According to r²SCAN+rVV10, TaS2 (R3m, no. 160) has a 1L electron affinity of 5.91 eV, a vertical distance between the top and bottom atoms of a layer of 3.12 Å, a layer strain upon isolation from the bulk of 0.0 %, an interlayer spacing in the crystal of 6.16 Å and a closest atomic contact between neighboring layers of 3.59 Å.
According to r²SCAN+rVV10, AuAsTe (Pca21, no. 29) has a 1L electron affinity of 3.82 eV, a vertical distance between the top and bottom atoms of a layer of 1.96 Å, an interlayer spacing in the crystal of 4.15 Å and a closest atomic contact between neighboring layers of 3.41 Å.
According to r²SCAN+rVV10, BiCuO2 (P21/m, no. 11) has a 1L electron affinity of 2.51 eV, a vertical distance between the top and bottom atoms of a layer of 3.55 Å, an interlayer spacing in the crystal of 5.86 Å and a closest atomic contact between neighboring layers of 2.71 Å.
At the r²SCAN+rVV10 level, SrSn2I6 (C2/m, no. 12) shows a 1L electron affinity of 3.55 eV, a vertical distance between the top and bottom atoms of a layer of 3.71 Å, a layer strain upon isolation from the bulk of 0.0 %, an interlayer spacing in the crystal of 7.02 Å and a closest atomic contact between neighboring layers of 4.17 Å.